First-principles data

VBeAl₂ (space group I4/mmm) by DFT-r2SCAN => enthalpy of formation -0.1 eV atom⁻¹
AgGaTeSe (space group Pna2₁) by r2SCAN+rVV10 => magnetization M 0.0 μ_B/atom
InTaOF4 (space group C2) by r2SCAN+rVV10 => magnetization M 0.0 μ_B/atom
NaAlS₂ (space group I4̄m2) by DFT-r2SCAN => enthalpy of formation -1.3 eV atom⁻¹